DFT results

Compound  Symmetry  Functional  Result
MgHf₄Pd₁₅  P4/mmm  r2SCAN  interband imaginary permittivity ε″ at 3 eV 21; interband imaginary permittivity ε″ at 5 eV 7.9
TaV₃Mn₄  Pmmm  r2SCAN  formation energy per atom -0.14 eV/atom